First-principles data

formula, space group, theory, remark, result
Au3Cu, Pm-3m, SCAN, doubtful, D(E) averaged from about 0.2 eV below to about 0.2 eV above E_F 0.311 states/eV per atom
Au1 Li1 Sr1 Zr1, "F-43m, No. 216", PBEsol, -, D(E) averaged from about 0.2 eV below to about 0.2 eV above E_F 1.103 states/eV per atom; average Fermi velocity 2.053 10⁵ m/s